DFT results

According to r2SCAN meta-GGA, CoGa2Al6 (space group P-62m, No. 189) has a resistivity times mean free path along worst axis of 20.3 ×10⁻¹⁶ Ω m².

According to r2SCAN meta-GGA, Sc3PtIn3Sn2 (space group P-62m, No. 189) has a calculated band gap with spin-orbit coupling of 0.00 eV.

According to r2SCAN meta-GGA, Y2ScRh3 (space group P4/mmm, No. 123) has a unscreened plasma energy of free electrons of 4.80 eV, a least unscreened plasma energy over polarisations of 4.71 eV, a lowest plasmon of 10.96 eV, a plasmonic quality −ε1/ε2 at 633 nm of 0.48, a sunlight absorbed by an opaque piece of 40 % and a daylight through a 10 nm film of 45 %.

At the r2SCAN+rVV10 level, BaIn2Se4 (space group Cccm, No. 66) shows an electron effective mass of 0.36 m_e.

At the r2SCAN meta-GGA level, LiYMo2O8 (space group P-1, No. 2) shows an elastic constant (C44) of 20.7 GPa, an elastic constant (C55) of 19.2 GPa, an elastic constant (C66) of 31.6 GPa, an elastic constant (C14) of -7.7 GPa, an elastic constant (C15) of -1.4 GPa and an elastic constant (C16) of -0.4 GPa.

At the r2SCAN + spin-orbit coupling level, CdCoIO6 (space group P312, No. 149) shows a r2SCAN gap with the coupling of 1.60 eV.

According to r2SCAN meta-GGA, Dy2OS2 (space group Pnma, No. 62) has a nearest neighbours (Dy–O) of 2.21 Å and a nearest neighbours (Dy–S) of 2.70 Å.

According to r2SCAN meta-GGA, Ba2PoO4 (space group I4/mmm, No. 139) has an electrons per atom (filled shells, Ba 5p) of 5.9, a band centre from the valence band top (filled shells, Ba 5p) of -13.33 eV, an electrons per atom (filled shells, Po 6p) of 1.6, a band centre from the valence band top (filled shells, Po 6p) of -6.08 eV, an electrons per atom (filled shells, O 2p) of 5.1 and a band centre from the valence band top (filled shells, O 2p) of -3.72 eV.

At the r2SCAN meta-GGA level, NaAuGe (space group Imm2, No. 44) shows an interband ε2 (3 eV) of 12 and an interband ε2 (5 eV) of 5.2.

According to r2SCAN+rVV10, Cd3AsIBr2 (space group Pm, No. 6) has an electron density of states mass of 0.17 m_e, an effective density of conduction states at 300 K of 1.8e+18 per cm³, a distance to the next conduction band of 0.91 eV, a hole mass of 0.39 m_e, a hole density of states mass of 0.93 m_e and an effective density of valence states at 300 K of 2.3e+19 per cm³.

According to r2SCAN meta-GGA, CaPdPtAl5 (space group Imm2, No. 44) has an electrons per atom (filled shells, Pd 4d) of 9.4, a band centre from the Fermi level (filled shells, Pd 4d) of -4.24 eV, an electrons per atom (filled shells, Pt 5d) of 9.1, a band centre from the Fermi level (filled shells, Pt 5d) of -4.40 eV, an electrons per atom (filled shells, Al 3p) of 2.3 and a band centre from the Fermi level (filled shells, Al 3p) of -3.51 eV.

At the r2SCAN meta-GGA level, La2Pd5Ge2 (space group P4/mmm, No. 123) shows a unscreened plasma energy of free electrons of 3.91 eV, a least unscreened plasma energy over polarisations of 3.61 eV, a lowest plasmon of 12.59 eV, a plasmonic quality −ε1/ε2 at 633 nm of 0.11, a sunlight absorbed by an opaque piece of 45 % and a daylight through a 10 nm film of 27 %.

According to r2SCAN meta-GGA, CePdSbH (space group P3m1, No. 156) has a sizes of spin moments (with spin-orbit coupling, Ce) of 0.91 μB.

At the r2SCAN meta-GGA level, ScMg (space group P4/nmm, No. 129) shows a states at the Fermi level of 0.59 per eV per atom.

According to r2SCAN+U+rVV10 shifted to the HSE06 gap, RbCdNiCl6 (space group C2, No. 5) has a refractive index at 589 nm (at 25° from a) of 1.56, a refractive index at 589 nm (along b) of 1.99 and a refractive index at 589 nm (at 22° from c) of 1.76.

According to r2SCAN+rVV10, CsGdHgS3 (space group Cmcm, No. 63) has a magnetic moment of 0.0 μB/atom.